First-principles data

## NH2/NH-terminated amorphous Si3N4 (4.3 NH2/nm², 4.3 NH/nm²), reaction [C4H7O2]* + Ru(tmm)(CO)3 → [C4H7O2]Ru(tmm)(CO)2* + CO (Ru(tmm)(CO)3 = tricarbonyl(trimethylenemethane)ruthenium) at a full inhibitor layer of butanoic acid (bound by nPrCOOH + NH2* → C4H7O2* + NH3; 4.3 per nm²), cell footprint 1.16 nm², gas pressure set to 10 Pa
transition-state theory on r2SCAN+rVV10 results
remark: not checked against measurements; its edge-sharing tetrahedra may be unusually reactive; one patch of a glass that a learned potential made; the slab has a lower form; with estimated vibrations
log10 of the net turnover frequency in s⁻¹ at 150 °C, neglecting competing reactions: -21.4
log10 of the net turnover frequency in s⁻¹ at 250 °C, neglecting competing reactions: -17.4
log10 of the net turnover frequency in s⁻¹ at 350 °C, neglecting competing reactions: -14.6

## methylated amorphous SiO2 (a model of SiOCH), with 2.8 Si-CH3 and 1.4 OH per nm², carrying the product of O-H* + Ru(C6H6)(chd) → O-Ru(C6H6)(chd·H)*, reaction Ru(C6H6)(chd·H)* + H2 → RuH(C6H6)* + chd·H2, cell footprint 1.45 nm², gas pressure set to 10 Pa
transition-state theory on optB88-vdW//r2SCAN+rVV10 results
remark: not checked against measurements; a lower path may exist; an unconfirmed saddle; one patch of a glass that a learned potential made; the saddle may be that of another motion; the slab may have a lower form; with estimated vibrations
log10 of the net turnover frequency in s⁻¹ at 150 °C, neglecting competing reactions: -12.3
log10 of the net turnover frequency in s⁻¹ at 250 °C, neglecting competing reactions: -9.1
log10 of the net turnover frequency in s⁻¹ at 350 °C, neglecting competing reactions: -7.0
log10 of the net turnover frequency in s⁻¹ at 450 °C, neglecting competing reactions: -5.4

## bare Ru(0001), reaction Ru(EtCp)(NC4H4) → Ru(EtCp)* + NC4H4* (Ru(EtCp)(NC4H4) = (ethylcyclopentadienyl)(pyrrolyl)ruthenium), 1.01 nm² cell, gas at 10 Pa
transition-state theory on r2SCAN+rVV10 results
remark: this method missed its lab check on sticking probabilities; a higher saddle may lie on the way; crowded by its periodic images; the adsorbed molecule has a nearly broken bond; the product can fall back, so it assumes a further step that takes 1 s
log10 of the net turnover frequency in s⁻¹ at 150 °C, neglecting competing reactions: -3.4
log10 of the net turnover frequency in s⁻¹ at 250 °C, neglecting competing reactions: -2.5
log10 of the net turnover frequency in s⁻¹ at 350 °C, neglecting competing reactions: -1.9
log10 of the net turnover frequency in s⁻¹ at 450 °C, neglecting competing reactions: -1.4